First-principles data

| Formula | Symmetry | Functional | Density of states within about 0.2 eV of the Fermi level [states/eV per atom] |
|---|---|---|---|
| Ti₄MoC₂N₃ | R3m, No. 160 | r2SCAN | 0.417 |